formula, space group, system, method, remark, result
hexagonal Hf6AlSiC4, P-6m2, -, DFT-LDA, -, V/N 14.3 Å3/atom
hexagonal AlNbC2, P63mc, -, r²SCAN, -, formation enthalpy -0.12 eV/atom
VTaNbC3, P-3m1, P-3m1 order with 0% unlike pairs, rSCAN, -, DOS within ~0.4 eV of EF 0.422 states/eV per atom
monoclinic scandium aluminate, C2/m, -, r²SCAN, -, effective mass of electrons 1.38 m0
orthorhombic W2MoO9, Cmmm, (010) in-plane biaxial strain of -4.5%, DFT-LDA, -, strain energy 109.1 meV/atom; average in-plane stress (tensile positive) -28.64 GPa
CSi3, R3m, +2.4% biaxial strain in the (0001) plane, GGA-PBE, doubtful, strain energy 7.249 meV/atom
rhombohedral ordered MgS0.5Se0.5, R3m, -, HSE06@PBE, -, calculated band-gap energy 3.66 eV
YCo2Ge2, I4/mmm, -, GGA-PBEsol, -, V/N 15.2 Å3/atom
CuP2, P21/c, "+1% biaxial strain in the (010) plane, other dimensions held", SevenNet-l3i5+D3(BJ) (machine-learned potential), -, strain energy 2.163 meV/atom; average in-plane stress (tensile positive) 2.192 GPa
tetragonal In2Ga5N7, I-4m2, (001) in-plane biaxial strain of +1.6%, GFN1-xTB (tight binding), -, strain energy 2.834 meV/atom; average in-plane stress (tensile positive) 1.984 GPa
cubic Hf4Ni7Ge6, Im-3m, -, MACE-MPA-0 (machine-learned potential), without LO-TO splitting, highest Γ-point phonon frequency 249 1/cm
trigonal In4N3P, P3m1, -, r²SCAN, -, DOS within ~0.2 eV of EF 0.078 states/eV per atom
Mn3ZnTe4, P-43m, on the lattice of ZnCd3Te4, DFT-LDA, -, calculated band-gap energy 0.00 eV
trigonal InFe2GaO6, P-3m1, -, GGA-PBE, -, magnetic moment 0.85 μ_B/atom
tetragonal LaYGa2O6, P4/mmm, at 12 gigapascals, HSE06@PBE, -, calculated band-gap energy 4.85 eV
cubic ScGaO3, Pm-3m, -, r²SCAN, -, bulk modulus B0 209 GPa